Calculated properties

Compound, Space group, Method, ΔH_f [eV atom⁻¹]
SrPb2O2I2, C2/m, vdW-DF-cx, -1.67